## ordered BaCd0.5Zn0.5OS (space group P3m1, #156)
r²SCAN+rVV10 results
formation energy from the elements: -2.0 eV/atom

## TiNi5Cu2 (space group I4/mmm, #139), -1.6% (001) biaxial strain
r²SCAN results
lattice parameter along the a axis: 3.539 angstrom
lattice constant c: 14.11 angstrom
mass per unit volume: 8.805 g/cc
⟨dNN⟩: 2.488 angstrom
d_min(Ti–first shell): 2.502 angstrom
maximum first-shell bond length around titanium: 2.506 angstrom